Simulation summary

Within r2SCAN on HSE06 geometries, a complex of a substitutional F impurity at the O site and a substitutional P impurity at the Si site in alpha-quartz SiO$_{2}$ (charge +1, spin 1/2, about C1 symmetry, nucleus: O with 1 P at 1.53 Å and 1 Si at 1.68 Å, 1.53 Å from the atom with the most spin) (remark: this charge is never the stable one) is found to have a ¹⁷O NQCC of -6.96 MHz and a net spin within the atom's Voronoi cell of 0.103 electrons.
Within r2SCAN on HSE06 geometries, a substitutional P impurity at the Al site in alpha-Al$_{2}$O$_{3}$ in R$\bar{3}$c (charge -1, spin 1/2, about C3 symmetry, nucleus: O with 4 Al at 1.87 to 1.98 Å, 2.9 Å from the atom with the most spin, mean of 3 alike) is found to have a ¹⁷O NQCC of 2.22 MHz and a net spin within the atom's Voronoi cell of 0.029 electrons.
Within r2SCAN on HSE06 geometries, a substitutional Fe impurity at the Hf site in HfZrO$_{4}$ in Pc (polar orthorhombic phase, Hf and Zr in alternate (001) planes, charge -1, spin 5/2, about C1 symmetry, nucleus: O with 1 Hf at 2.02 Å, 1 Fe at 2.07 Å and 1 Zr at 2.12 Å, 2.07 Å from the atom with the most spin) is found to have a ¹⁷O NQCC of 1.82 MHz and a net spin within the atom's Voronoi cell of 0.112 electrons.
Within r2SCAN on HSE06 geometries, a substitutional S impurity at the O site in monoclinic HfO$_{2}$ in P2$_{1}$/c (charge -1, spin 1/2, on the O site with 3 Hf at a mean 2.08 Å, about C1 symmetry, nucleus: O with 3 Hf at 2.02 to 2.15 Å, 2.15 Å from the atom with the most spin) is found to have a ¹⁷O NQCC of 1.46 MHz and a net spin within the atom's Voronoi cell of 0.048 electrons.
Within r2SCAN on HSE06 geometries, a complex of a substitutional N impurity at the O site and a substitutional N impurity at the O site in InGaZnO$_{4}$ in P2/m (Ga and Zn ordered in rows, charge +3, spin 1/2, on the O site with 2 Ga and 2 Zn at a mean 1.99 Å and the O site with 1 Ga and 3 In at a mean 2.15 Å, about Cs symmetry, nucleus: O with 1 Zn at 1.94 Å and 3 In at 2.14 to 2.30 Å, 2.76 Å from the atom with the most spin, mean of 2 alike) is found to have a ¹⁷O NQCC of 1.57 MHz and a net spin within the atom's Voronoi cell of 0.020 electrons.
A substitutional As impurity at the O site in beta-Ga$_{2}$O$_{3}$ (charge 0, spin 1/2, on the O site with 3 Ga at a mean 1.91 Å, about Cs symmetry, nucleus: O with 3 Ga at 1.84 to 1.96 Å, 3.2 Å from the atom with the most spin, mean of 2 alike) was studied in r2SCAN on HSE06 geometries (remark: this charge is never the stable one), where its ¹⁷O NQCC equals 6.55 MHz and its net spin within the atom's Voronoi cell equals 0.032 electrons.
A Zr self-interstitial in monoclinic ZrO$_{2}$ (charge -1, spin 1/2, about C1 symmetry, nucleus: O with 4 Zr at 2.14 to 2.26 Å, 2.15 Å from the atom with the most spin) was studied in r2SCAN on HSE06 geometries (remark: the sign means little, as η is near 1), where its ¹⁷O NQCC equals -0.63 MHz.
Within r2SCAN on HSE06 geometries, the Ge vacancy in rutile GeO$_{2}$ in P4$_{2}$/mnm (charge -1, spin 1/2, about Cs symmetry, nucleus: O with 2 Ge at 1.76 to 1.77 Å, 2.24 Å from the atom with the most spin, mean of 2 alike) (remark: the state is in doubt) is found to have a ¹⁷O NQCC of -6.66 MHz and a net spin within the atom's Voronoi cell of 0.055 electrons.